Computed values

mBEEF gives orthorhombic Ca₄TeSF₄ (Cmmm) a directional harmonic mean hole mass ⟨1/m_h*⟩⁻¹ of 0.738 mₑ and an enthalpy of mixing ΔH_mix from the I4/mmm end members Ca₂TeF₂ and Ca₂SF₂ of 22.64 meV/atom.